DFT results

Task: estimate the r²SCAN on HSE06 geometries result for the cadmium-germanium pair (CdGa–GeGa) in hexagonal gallium nitride (charge +1, spin 1/2, about C1 symmetry, nucleus: Ga with 4 N at 1.93 to 1.97 Å, 5.16 Å from the atom with the most spin).
Answer: ⁶⁹Ga quadrupole coupling constant 4.14 MHz and Voronoi atomic spin population ρ 0.002 electrons

Task: estimate the PBEsol on HSE06 geometries result for the magnesium-nitrogen pair (MgGa–NO) in β-gallium oxide (space group C2/m) (charge +3, spin 1/2, on the O site with 3 Ga at a mean 1.91 Å and the Ga site with 6 O at a mean 2.00 Å, about C1 symmetry, nucleus: Ga with 3 O at 1.78 to 1.81 Å and 1 N at 2.17 Å, 2.17 Å from the atom with the most spin).
Answer: ⁶⁹Ga quadrupole coupling constant 67.3 MHz and Voronoi atomic spin population ρ 0.004 electrons